Task: estimate the PBEsol ΔSCF on r²SCAN+rVV10 geometries result for a surface Hf atom (bonded to 5 O, and to O of the adsorbate; 1.6 Å below the adsorbate-free surface's top heavy atom) beside intact adsorbed CF3COOH on hydroxylated monoclinic HfO$_{2}$($\bar{1}$11) surface (2.3 terminal OH/nm², 2.3 bridging OH/nm²) (surface coverage 0.76 nm⁻²) (remark: its lab check passed, but had no case like this; at best metastable, as a reacted form is lower; a bond of the surface opens; less sure for a transition metal in a compound).
Answer: Hf 4f7/2 core-level shift with respect to the substrate line -0.06 eV